compound, symmetry, case, functional, remark, result
ordered ZnSe₀.₂₅S₀.₇₅, "P4̄3m, No. 215", "Pd at an interstitial site (Pdᵢ), an ordered alloy", r2SCAN with HSE06 band edges, a lower state may be missing; such peaks were too low in GaN, PL peak position for radiative electron capture by the +1 charge state 1.40 eV
monoclinic HfO₂, -, "defect pair of Sn at the Hf position and Y at the Hf position (Sn(Hf)–Y(Hf)), charge 0, spin 1/2, about C1 symmetry, nucleus: O with 3 Hf at 2.04 to 2.13 Å, 2.77 Å from the atom with the most spin", HSE06, -, l = 1 component of the spin population in the atom's PAW sphere 0.020 electrons
wet-etch step in which HF in water breaks the Si-N bond of the SiCN cluster model SiF₃-N(CH₃)SiH₃, -, "3 further explicit waters, etchant at 1 mol/L, associative path", r2SCAN-D4/SMD//B3LYP-D4, this method missed its lab check, "Gibbs energy ΔG of the fourth TS (silicon–nitrogen bond cleavage and hydrogen transfer) relative to the separate reactants at 25 °C -13.3 kJ mol⁻¹; relative Gibbs energy of the post-reaction complex (25 °C, separated reactants as zero) -79.4 kJ mol⁻¹"
diamond cubic Si, Fd-3m, "Ge on Si's site next to Te on Si's site, charge +1, spin 1/2, about C3v symmetry, nucleus: Si with 3 Si at 2.33 to 2.34 Å and 1 Te at 2.64 Å, 4.39 Å from the atom with the most spin, mean of 3 alike", DD-PBE0 on HSE06 geometries, probably depends on the cell's size; sensitive to the k-mesh; the isotropic part lacks core polarization, Fermi-contact hyperfine coupling a for silicon-29 -7.22 MHz; ²⁹Si anisotropic hyperfine parameter b (with A∥ = a + 2b) -8.55 MHz
"hydroxylated α-Al2O3(0001), with 15.3 bridging OH per nm²", -, "intact adsorbed CoCp(CO)2, coverage 0.73 per nm²", r2SCAN on r2SCAN+rVV10 geometries, -, adsorbate-induced VL shift vs. the surface before adsorption -0.20 eV
Be/Zr co-substituted wurtzite GaN with cation-site fractions of 25% Be and 25% Zr, -, "stress-free, one quasi-random Ga24Be12Zr12N48 cell", HSE06 on r2SCAN+rVV10 geometries, this method missed its lab check, computed energy band gap (counting any defect levels) 3.18 eV
surface reaction MoO₂I₂_ads → MoOI₂_ads + O_ads on Mo(321) with 12.6 × 10¹⁴ cm⁻² of preadsorbed NH, -, 1.11 nm² cell, harmonic transition-state theory on RPBE//rev-vdW-DF2, "it may split as it lands; the barrier may be too high, as the path starts above the reactants' lowest state; the layer rearranges into a higher form than its reference, and a lower one may exist; may be too fast, as any rise to the separated fragments isn't counted", log₁₀ of the forward rate constant k_f (s⁻¹) at 200 °C -1.8; log₁₀ of the forward rate constant k_f (s⁻¹) at 300 °C 0.6; log₁₀ of the forward rate constant k_f (s⁻¹) at 400 °C 2.3
clean C54-TiSi₂(001) slab, -, "C atom (bonded to 3 H and C; one of 4 alike) of intact adsorbed Hf(NEtMe)4, coverage 0.64 per nm²", r2SCAN+rVV10, "the thin slab distorts; the surface is metastable, as it has a lower form", C-H bond distance 1.09 angstrom; length of the C–C bond 1.53 angstrom; vertical distance above the highest heavy atom of the adsorbate-free surface 3.8 angstrom
P on Si's site near the interface of SiO2 on Si(001) (model 3), -, "1.5 Å into the amorphous SiO2 from interface 2, at a site bonded to 4 O", HISS, one site in one model; one charge is only metastable; includes a wider rearrangement of the stack; the same calculation in HSE06 missed its lab check, "E(+1/0) − E_V, with E_V of Si 1.83 eV"
Ir(Me-amd)(CO) adsorbed on Si-terminated IrSi(011) (axes b < a < c) precovered with 15.3 Si per nm², -, "1.57 nm² cell, Me-amd: N,N'-dimethylacetamidinate", r2SCAN+rVV10//rev-vdW-DF2, the same calculation in rev-vdW-DF2 missed its lab check on clean surfaces; the surface itself rearranges; the layer is metastable, "reaction energy of formation from solid iridium and the gases CH₄, NH₃, H₂O and H₂ 3.97 eV; adsorption energy difference from the bare surface (positive if weaker) -0.51 eV"
H adsorbed as a single atom on CoAl(110) with Al/Co termination and 14.3 Al per nm² preadsorbed, -, 0.91 nm² cell, r2SCAN+rVV10//rev-vdW-DF2, the same calculation in rev-vdW-DF2 missed its lab check on clean surfaces; the slab's lower magnetic state isn't used, ΔE_f (vs. H₂(g)) -0.48 eV; adsorption energy difference from the bare surface (positive if weaker) 0.37 eV
F monomer on Ir(100), -, -, transition-state theory on r2SCAN+rVV10, this method missed its lab check on barriers, jump rate per path along the easiest diffusion direction at 25 °C 1.4e+08 s⁻¹; jump rate per path along the easiest diffusion direction at 100 °C 1.3e+09 s⁻¹; jump rate per path along the easiest diffusion direction at 250 °C 1.6e+10 s⁻¹; jump rate per path along the easiest diffusion direction at 400 °C 6.7e+10 s⁻¹
4H-SiC, "P6₃mc, No. 186", "Hg at the Si position (Hg(Si)), 4H polytype, charge 0, spin 1, on the hexagonal site of Si, about Cs symmetry, nucleus: Si with 4 C at 1.84 to 1.88 Å, 1.84 Å from the atom with the most spin", r2SCAN on HSE06 geometries, the isotropic part lacks core polarization, Fermi-contact hyperfine coupling a for silicon-29 10.9 MHz; ²⁹Si anisotropic hyperfine parameter b (with A∥ = a + 2b) 0.22 MHz
"NH₂/NH-terminated β-Si₃N₄(0001) (6.0 NH₂ nm⁻², 6.0 NH nm⁻²)", -, "band of the wag of NH2 bonded to Hf and Si (the 3rd highest in wavenumber of 3 such; one mode per cell) at the reacting site after the step N-HfCl3* + N2H4 → N-HfCl2(NHNH2)* + HCl (earlier: HfCl4 binds at N-H and loses Cl as HCl), 1.5 nm² cell", PBEsol, "such values missed their lab check in r2SCAN+rVV10; the product may have lower forms; less sure, as it couples to atoms that were held", harmonic wavenumber 719 cm⁻¹
α-cristobalite SiO₂(101) with a single-silanol density of 4.9 nm⁻², -, "band of the antisymmetric Si-C stretch of CH3 bonded to Si (mixed with the rock of CH3 bonded to Si; one mode per cell) at the reacting site before the step O-SiMe3* + GaMe3 → O-GaMe2* + SiMe4 (earlier: SiMe3(NMe2) binds at O-H and loses NMe2 as HNMe2), 1.6 nm² cell", PBEsol, "such values missed their lab check in r2SCAN+rVV10; less sure, as it couples to atoms that were held", harmonic wavenumber 670 cm⁻¹
ZnO, "P6₃mc, No. 186", "wurtzite structure, in compression along [2-1-10], other stresses relaxed", r²SCAN, past the first instability in r2SCAN, (V − V_0)/V_0 at 26% strain in compression -15.2 %; (V − V_0)/V_0 at 28% strain in compression -16.8 %; (V − V_0)/V_0 at 30% strain in compression -18.4 %
"CoCp(CO)2 adsorbed on bare NiSi(010), in the setting Pnma, whose b is the shortest axis", -, "coverage 0.89 per nm², intact", r2SCAN+rVV10, "partly dissociated, with a bond stretched by over 18%; the thin slab distorts; the surface is metastable, as it has a lower form", "largest adsorption-induced change in Co-C bond length 2.609 angstrom; largest C-C bond length change, adsorbed minus free molecule 0.153 angstrom"
"N dangling-bond site backed by two Si with H added, close to the Si₃N₄/polar-GaN interfaces", -, "4.6 Å into the amorphous Si3N4 from interface 2, the N face, (000-1), of GaN against Si3N4", r²SCAN, one site in one model; a lower structure may be missing; not checked against measurements, passivation energy ΔE_pass w.r.t. molecular H₂ at E_F − E_VBM = E_g/2 in GaN (< 0 if exothermic) -1.95 eV
hydrolysis of Si(CH₂CH₂CF₃)(CH₃)₂-OSiH₃ at the Si-O bond by H2O in water (cluster model of a silylated oxide or low-k film), -, "3 further explicit waters, in pure water, associative path", r2SCAN-D4/SMD//B3LYP-D4, this method missed its lab check, "relative Gibbs energy of the pre-reactive complex (25 °C, separated reactants as zero) 22.0 kJ mol⁻¹; first transition-state free energy referenced to the reactants at infinite separation (silicon–oxygen bond formation, 25 °C) 142.9 kJ mol⁻¹; free energy of the adduct intermediate relative to the isolated reactants at 25 °C 133.3 kJ mol⁻¹; G_rel of transition state 2 (H transfer and Si–O bond rupture, 25 °C, zero at the isolated reactants) 138.1 kJ mol⁻¹; relative Gibbs energy of the post-reaction complex (25 °C, separated reactants as zero) 26.0 kJ mol⁻¹"
A-type La₂O₃, -, "defect pair of N at the O position and Zr at the La position (N(O)–Zr(La)), charge 0, on the O site with 4 La at 2.37 to 2.45 Å, atom: O with 1 Zr at 2.05 Å and 3 La at 2.46 to 2.61 Å, 2.0 Å from the defect", PBEsol ΔSCF on r2SCAN geometries, such values missed their lab check, O 1s core-level shift relative to the same site in the perfect crystal 0.40 eV; ΔE_B(O 1s) relative to the perfect-crystal O site average 0.53 eV
amorphous gallium zinc oxide with an atomic Ga:Zn ratio of 1:2, -, "O atom (bonded to 2 Ga and 1 Zn at 1.86 to 1.89 Å), defect-free, quenched sample 6", r2SCAN with semicore states, such values missed their lab check; a learned potential made the glass, oxygen-17 quadrupolar coupling C_Q 4.52 MHz
amorphous indium zinc oxide with an atomic In:Zn ratio of 2:1, -, "Zn atom (bonded to 4 O; to 5 O without the defect; 3.70 Å from the defect) at an O vacancy (charge 0; the missing O was bonded to 4 In; nearest metals In at 1.4 Å, In at 2.0 Å, In at 2.4 Å, In at 2.8 Å and Zn at 3.7 Å)", LAK on r2SCAN geometries, such values missed their lab check; a learned potential made the glass, ⁶⁷Zn NMR quadrupolar coupling parameter C_Q 32.6 MHz
reaction Ru(Me-amd)2(CO)2* → Ru(CH3NC(CH3)NCH2)(Me-amd)(CO)2* + H* on Ru(0001) precovered with 1.3 Me-amd per nm², -, "1.59 nm² cell, Me-amd: N,N'-dimethylacetamidinate", harmonic transition-state theory on rev-vdW-DF2, "this method missed its lab check on clean surfaces' barriers; the search may have missed a lower arrangement of the layer; may be too fast, as any rise to the separated fragments isn't counted", "log₁₀ of the forward rate constant k_f (s⁻¹) at 200 °C 9.6; log₁₀ of the forward rate constant k_f (s⁻¹) at 300 °C 10.2; log₁₀ of the forward rate constant k_f (s⁻¹) at 400 °C 10.6; log10 of the reactive uptake coefficient at 300 °C, excluding site blocking by the layer 0.0"
ordered Ga₀.₇₅Al₀.₂₅P, "P4̄3m, No. 215", "Ni at the Al position (Ni(Al)), an ordered alloy, with the pure elements as reservoirs", rev-vdW-DF2 with HSE06 band edges, not checked against measurements, formation energy with the Fermi level at midgap 2.00 eV; stable charge state q at midgap E_F -1 e